Simulation summary

With r2SCAN with HSE06 band edges, we obtain for the crystalline Ta3Nb/a-Al2O3 interface, with 2 O/nm² at the interface (remark: a learned potential made the glass; doubtful) a Schottky barrier height for holes of 4.323 eV.
With r2SCAN with HSE06 band edges, we obtain for Au3Mg on amorphous SiO2 (remark: a learned potential made the glass; doubtful) a Schottky barrier height for holes of 5.262 eV.
Calculations on the Sn (100)–Bi2Se3 monolayer interface with r2SCAN+rVV10 with HSE06 band edges (remark: this method failed a lab check: a barrier's change between two contacts, against spectra) yield a Schottky barrier height for holes of 1.699 eV.
Calculations on amorphous Be0.9Ge0.1O1.1 on 4H-SiC with r2SCAN with hybrid band edges (remark: a learned potential made the glass) yield a valence-edge offset (barrier for holes) of 2.603 eV.